DFT results

crystal	space group	method	density ρ [g/cm3]	average distance from each atom to its closest neighbor [Å]	unit-cell parameter a [Å]	lattice constant b [Å]	unit-cell parameter c [Å]	average distance between Ge and its 9 nearest neighbours [Å]
Ca2Mg2SiGe	Imma	HSE06 hybrid DFT	2.694	2.879	6.214	6.214	14.65	3.011